Task: estimate the HSE06 result for a tellurium dopant on an indium site (Te_{In}) in delafossite CuInO2 in R-3m (on 1 of 7 sublattice sites).
Answer: calculated widest gap in the density of states around EF 2.070 eV and calculated energy separation between the highest filled and lowest empty states 0.000 eV

Q: What does r²SCAN+rVV10 give for V3C2 in Cmcm?
A: The heat of formation is -0.65 eV atom⁻¹.

Q: What does HSE12s give for a neutral niobium vacancy (V_{Nb}) (site 3 of 3) in TaNbCN in P3m1 (supercell of 48 atoms)?
A: The DOS near EF (about ±0.4 eV) is 0.294 states/eV per atom.

Task: estimate the PBEsol result for In2PSb in P2_1/m.
Answer: heat of formation 0.07 eV atom⁻¹

Task: estimate the WC result for an aluminum dopant on a silicon site (Al_{Si}) (next to 1 Ge and 3 Si) in Si2GeSn in P2/m (on 1 of 16 sublattice sites).
Answer: calculated energy separation between the highest filled and lowest empty states 0.000 eV

Task: estimate the r2SCAN result for CdHgS2 in R3m.
Answer: calculated widest gap in the density of states around EF 0.496 eV and calculated energy separation between the highest filled and lowest empty states 0.496 eV

Task: estimate the SevenNet-l3i5 (machine-learned potential) result for a neutral gallium vacancy (V_{Ga}) (site 1 of 5) in Ga5Al3P5As3 in P1 (32-site supercell, all Δμ = 0 relative to the elemental phases).
Answer: formation energy E_f 1.99 eV

Q: What does PBEsol give for a (10-11) film of SrZn2 (around 14 angstroms thick, outermost strontium swapped out for calcium)?
A: The DOS near EF (about ±0.2 eV) is 0.772 states/eV per atom.